Calculated properties

HSE06 predicts that an O vacancy close to the SiO2/GaN interface for the two polar orientations of GaN (a-SiO2/GaN(000-1) N-face, interface 2, 1.4 Å into the a-SiO2, site bonded to 2 Si) (remark: one site in one model; includes a wider rearrangement of the stack; not converged with the cell's size; this method missed its lab check) has an effective correlation energy U_eff at charge state +1 of -2.44 eV. HISS gives O-vacancy defect near the interface of an amorphous HfO2 film on amorphous Al2O3 (at a depth of 0.5 Å in amorphous HfO2 from interface 2, with 1 Al and 3 Hf nearest neighbors) (remark: one site in one model; not converged with the cell's size; a lower structure may be missing; the same calculation in HSE06 missed its lab check) an effective correlation energy U_eff at charge state +1 of -0.93 eV. HISS predicts that a Si dangling bond (three C back bonds) near the interface of SiO2 with the polar faces of 4H-SiC (4H-SiC(0001) Si-face/SiO2, interface no. 1, 0.8 Å on the semiconductor side) (remark: one site in one model; the same calculation in HSE06 failed its lab check) has an effective correlation energy U_eff at charge state 0 of 1.55 eV. DD-PBE0 gives a +2 charged peroxide defect (self-trapped holes) in amorphous indium gallium zinc oxide (In:Ga:Zn = 3:1:1) (in a few-Å radius around a VBM O site, initial first shell: 1 Zn at 1.93 Å and 3 In at 2.15, 2.22, 2.26 Å) (remark: a learned potential made the glass; not checked against measurements, and a related check on crystals missed; a single hole may be bound too weakly; one site in one model; includes a lasting rearrangement of the glass) an effective correlation energy U_eff of -1.27 eV. TASK predicts that a Ge dangling-bond defect (three Si nearest neighbors) near the interface of SiO2 with (001)-oriented relaxed Si0.75Ge0.25 (located in Si0.75Ge0.25, interface 2 at a distance of 0.6 Å) (remark: one site in one model; the same calculation in HSE06 failed its lab check on Si and SiC) has an effective correlation energy U_eff at charge state 0 of 0.96 eV. HSE06 gives oxygen interstitial in low-density a-InGaZnO4 with a density of 4.75 g cm⁻³ (at a site where it rests at charge 0 as a peroxide ion, with O bonded to Zn at 1.95 Å, In at 2.15 Å, and O bonded to Zn at 2.12 Å, In at 2.29 Å, In at 2.31 Å) (remark: a learned potential made the glass; not checked against measurements, and a related check on crystals missed; a single hole may be bound too weakly; one site in one model) an effective correlation energy U_eff of -0.32 eV. HSE06 gives a near-interface Si vacancy in a pseudomorphic Si0.5Ge0.5/Si(001) heterostructure (distance into Si0.5Ge0.5 from interface 1: 4.9 Å, first coordination shell of 2 Ge and 2 Si) (remark: one site in one model; this method missed its lab check) an effective correlation energy U_eff at charge state -1 of 0.24 eV. DD-PBE0 gives a +2 charged peroxide defect (self-trapped holes) in amorphous indium gallium zinc oxide (In:Ga:Zn = 2:3:1) (within a few Å of a VBM O site, initial bond lengths: O–Ga 1.90 Å, O–Zn 1.96 Å, O–In 2.09 Å) (remark: a learned potential made the glass; not checked against measurements, and a related check on crystals missed; a single hole may be bound too weakly; one site in one model) an effective correlation energy U_eff of -0.46 eV. TASK predicts that an O vacancy near the interface of amorphous Al2O3 on amorphous InGa3Zn2O8 (1.6 Å into the amorphous InGa3Zn2O8 from interface 2, at a site bonded to 1 Ga + 2 Zn) (remark: one site in one model; includes a wider rearrangement of the stack; a lower structure may be missing; the same calculation in HSE06 missed its lab check) has an effective correlation energy U_eff at charge state +1 of -2.00 eV. HISS predicts that oxygen interstitial (O_i) in amorphous Ga-Zn oxide with Ga:Zn = 5:1 (where at net charge 0 the defect is a peroxide dumbbell, its two O ends bound to Ga at 2.06/2.07 Å and 1.93/2.06 Å respectively) (remark: a learned potential made the glass; not checked against measurements, and a related check on crystals missed; a single hole may be bound too weakly; one site in one model) has an effective correlation energy U_eff of -1.40 eV. HISS predicts that an O vacancy near the interface of amorphous Al2O3 on bixbyite In2O3(001) (4.7 Å into the bixbyite In2O3 from interface 1, at a site bonded to 4 In) (remark: one site in one model; the same calculation in HSE06 missed its lab check) has an effective correlation energy U_eff at charge state +1 of 0.08 eV. r²SCAN predicts that N-doped amorphous In-Zn-O (one N_O, In:Zn = 2:1) (at an O position whose bonds to In were 2.07, 2.15, 2.23 and 2.52 Å long before the defect was created) (remark: a learned potential made the glass; not checked against measurements, and a related check on crystals missed; a single hole may be bound too weakly; one site in one model) has an effective correlation energy U_eff of -0.28 eV. HSE06 predicts that a-In-Ga-Zn-O (In:Ga:Zn = 3:1:2) containing an O_i defect (site with a peroxide configuration at q = 0, one O bonded to two In (2.15, 2.17 Å), the other to Zn (2.00 Å) and In (2.26 Å)) (remark: a learned potential made the glass; not checked against measurements, and a related check on crystals missed; a single hole may be bound too weakly; one site in one model) has an effective correlation energy U_eff of -0.52 eV. HSE06 (relaxed in HSE06) predicts that the peroxide state of self-trapped holes (charge +2) in amorphous Ga-Zn oxide with cation ratio Ga:Zn = 2:1 (residing within a few Å of an O atom with states at the top of the valence band, original first shell: 1 Ga at 1.86 Å, 2 Zn at 1.88 and 2.00 Å) (remark: a learned potential made the glass; not checked against measurements, and a related check on crystals missed; one site in one model; includes a lasting rearrangement of the glass; a lower form of another sort isn't counted) has an effective correlation energy U_eff of -0.11 eV. TASK gives a Si dangling bond back-bonded to three Si atoms near the Al2O3/Si(001) interface (0.6 Å from the bottom Al2O3/Si(001) interface (interface 2), on the Si side) (remark: one site in one model; the same calculation in HSE06 failed its lab check) an effective correlation energy U_eff at charge state 0 of 0.79 eV. TASK gives a Ga vacancy near the interface of Al2O3 on GaN(0001) (d = 3.4 Å from interface 1 into GaN, (0001) Ga-face of GaN abutting Al2O3, NN: 4 N) (remark: one site in one model; the defect moves or rebonds away from this site; includes a wider rearrangement of the stack; not converged with the cell's size; the same calculation in HSE06 missed its lab check) an effective correlation energy U_eff at charge state +3 of 1.08 eV, an effective correlation energy U_eff at charge state +2 of 1.57 eV and an effective correlation energy U_eff at charge state +1 of -2.01 eV. TASK gives H_i near the amorphous SiO2/amorphous InGaZnO4 interface, model 2 (3.5 Å inside a-InGaZnO4 from interface 2, coordinated by 1 O (q = +1) or by 1 Ga and 1 In (q = -1)) (remark: one site in one model; not converged with the cell's size; a charge may be bound only by the small cell; its depth differs with its charge; the same calculation in HSE06 missed its lab check) an effective correlation energy U_eff at charge state 0 of -5.66 eV. r²SCAN gives an O vacancy near the interface of amorphous Al2O3 on amorphous InGaZn4O7 (1.0 Å into the amorphous InGaZn4O7 from interface 1, at a site bonded to 1 Al + 2 Ga + 1 Zn) (remark: one site in one model; not converged with the cell's size; a lower structure may be missing; the same calculation in HSE06 missed its lab check) an effective correlation energy U_eff at charge state +1 of -1.12 eV. HSE06 (relaxed in HSE06) predicts that interstitial O in amorphous Ga2O3 (at a site where it rests at charge 0 as a peroxide ion, with O bonded to Ga at 1.93 Å, Ga at 2.05 Å, and O bonded to Ga at 1.85 Å, Ga at 2.02 Å) (remark: a learned potential made the glass; not checked against measurements, and a related check on crystals missed; one site in one model) has an effective correlation energy U_eff of -0.76 eV. HSE06 gives N occupying the oxygen site in amorphous 1:1:4 In-Ga-Zn oxide (at an O position whose bonds to Zn were 1.99, 2.03, 2.04 and 2.09 Å long before the defect was created) (remark: a learned potential made the glass; not checked against measurements, and a related check on crystals missed; a single hole may be bound too weakly; one site in one model) an effective correlation energy U_eff of -0.16 eV. TASK gives an O vacancy near the interface of amorphous Al2O3 on amorphous InGaZnO4 (1.4 Å into the amorphous Al2O3 from interface 2, at a site bonded to 3 Al) (remark: one site in one model; a nearby site is lower; a lower state of another sort isn't counted; not converged with the cell's size; a lower structure may be missing; the same calculation in HSE06 missed its lab check) an effective correlation energy U_eff at charge state +1 of -2.13 eV. HISS gives an O vacancy near the interface of SiO2 on Si3N4 (0.4 Å into the amorphous SiO2 from interface 1, at a site bonded to 2 Si) (remark: one site in one model; not converged with the cell's size; the same calculation in HSE06 missed its lab check) an effective correlation energy U_eff at charge state +1 of -0.54 eV. r²SCAN gives N-doped amorphous Ga-Zn-O (one N_O, Ga:Zn = 1:1) (in place of an O atom that had two Ga neighbors at 1.83 and 1.88 Å and one Zn neighbor at 1.99 Å) (remark: a learned potential made the glass; not checked against measurements, and a related check on crystals missed; a single hole may be bound too weakly; one site in one model) an effective correlation energy U_eff of 0.49 eV. HSE06 (relaxed in HSE06) predicts that self-trapped holes (a peroxide at charge +2) in amorphous In-Ga-Zn oxide (In:Ga:Zn = 5:1:3) (on atoms within a few Å of an O site at the top of the valence band, originally bonded to Zn at 1.98 Å, Ga at 1.99 Å, Zn at 2.16 Å, In at 2.16 Å) (remark: a learned potential made the glass; not checked against measurements, and a related check on crystals missed; one site in one model) has an effective correlation energy U_eff of -0.74 eV. HSE06 gives H interstitial near the amorphous HfO2/amorphous SiO2 interface (depth of 4.0 Å in amorphous SiO2 from interface 2, 1 O neighbor(s) in charge state +1, 1 Si neighbor(s) in charge state -1) (remark: one site in one model; includes a wider rearrangement of the stack; its depth differs with its charge; this method missed its lab check) an effective correlation energy U_eff at charge state 0 of -1.63 eV. HSE06 predicts that N on O's site in amorphous In-Zn oxide (In:Zn = 1:5) (at an O site originally bonded to Zn at 1.96 Å, Zn at 1.99 Å, Zn at 2.01 Å, Zn at 2.09 Å) (remark: a learned potential made the glass; not checked against measurements, and a related check on crystals missed; a single hole may be bound too weakly; one site in one model) has an effective correlation energy U_eff of -0.36 eV. HSE06 gives an O vacancy near the interface of GeO2 on Ge(001) (0.8 Å into the Ge from interface 2, at a site bonded to 2 Ge) (remark: one site in one model; not converged with the cell's size; this method missed its lab check) an effective correlation energy U_eff at charge state -1 of 0.11 eV. HSE06 gives N occupying the oxygen site in amorphous 1:3:2 In-Ga-Zn oxide (O site originally coordinated by Ga (1.84 Å), Zn (1.89 Å) and In (2.16 Å)) (remark: a learned potential made the glass; not checked against measurements, and a related check on crystals missed; a single hole may be bound too weakly; one site in one model; may include the glass's own relaxation) an effective correlation energy U_eff of 0.69 eV. DD-PBE0 predicts that N occupying the oxygen site in amorphous 1:1:2 In-Ga-Zn oxide (in place of an O atom that had two Ga neighbors at 1.79 and 1.85 Å and one Zn neighbor at 1.94 Å) (remark: a learned potential made the glass; not checked against measurements, and a related check on crystals missed; a single hole may be bound too weakly; one site in one model) has an effective correlation energy U_eff of -0.39 eV. HISS predicts that a-In-Ga-Zn-O (In:Ga:Zn = 5:1:6) containing an O_i defect (at a site where it rests at charge 0 as a peroxide ion, with O bonded to Zn at 2.05 Å, Zn at 2.16 Å, In at 2.22 Å, and O bonded to Zn at 1.94 Å, Zn at 2.24 Å, In at 2.32 Å, Zn at 2.46 Å) (remark: a learned potential made the glass; not checked against measurements, and a related check on crystals missed; a single hole may be bound too weakly; one site in one model) has an effective correlation energy U_eff of -1.05 eV. HSE06 (relaxed in HSE06) predicts that N occupying the oxygen site in amorphous 2:1:3 In-Ga-Zn oxide (at an O site with original Zn–O bonds of 1.94 and 1.97 Å and In–O bonds of 2.12 and 2.27 Å) (remark: a learned potential made the glass; not checked against measurements, and a related check on crystals missed; one site in one model) has an effective correlation energy U_eff of -0.02 eV. HISS predicts that N on O's site in amorphous In-Zn oxide (In:Zn = 5:1) (at an O site originally bonded to In at 2.04 Å, In at 2.11 Å, In at 2.15 Å) (remark: a learned potential made the glass; not checked against measurements, and a related check on crystals missed; a single hole may be bound too weakly; one site in one model) has an effective correlation energy U_eff of 1.07 eV.